First-principles data

Q: What does ωB97X-D3(BJ) give for the abstraction reaction H + V(N(CH₃)₂)4 → V(CH₃NCH₂)(N(CH₃)₂)3 + H₂ (gas phase)?
A: The length of the new H-H bond in the second product is 0.76 Å and the Mayer bond order of the newly formed hydrogen–hydrogen bond in the second product is 1.00.

Task: estimate the ωB97X-D3(BJ) result for the proton-transfer transition state of the gas-phase ligand exchange AlH(CH₃)₂ + (CH₃)₃CNH₂ → Al((CH₃)₃CNH)(CH₃)₂ + H₂ (S = 0 pathway).
Answer: incipient H–H bond length 1.00 Å and Mayer bond order for the newly forming hydrogen–hydrogen bond 0.49

Task: estimate the ωB97X-D3(BJ) result for the transition state for the gas-phase protolysis reaction GeH(OCH₃)₃ + CH₃OH → Ge(OCH₃)₄ + H₂ (S = 0 pathway).
Answer: incipient H–H bond length 1.07 Å and Mayer bond order for the newly forming hydrogen–hydrogen bond 0.45

Q: What does ωB97X-D3(BJ) give for the transition state for the gas-phase protolysis reaction SiHCl₃ + PH₃ → PH₂SiCl₃ + H₂ (S = 0 pathway)?
A: The incipient H–H bond length is 1.18 Å and the Mayer bond order for the newly forming hydrogen–hydrogen bond is 0.27.

Task: estimate the ωB97X-D3(BJ) result for the transition state of the gas-phase protolysis TaH3Cp2 + CH3C(O)OH → TaH2(CH3C(O)O)Cp2 + H2 (S = 0 pathway).
Answer: incipient H–H bond length 1.05 Å and Mayer bond order for the newly forming hydrogen–hydrogen bond 0.35